DFT results

| formula | method | shortest bond from adsorbate Sc to surface Al [Å] | longest Sc-C bond length within the adsorbate [Å] | longest C-C bond length within the adsorbate [Å] |
|---|---|---|---|---|
| Sc(MeCp) adsorbed on Al/Sc-terminated Al3Sc(111) | rev-vdW-DF2 | 2.82 | 2.48 | 1.49 |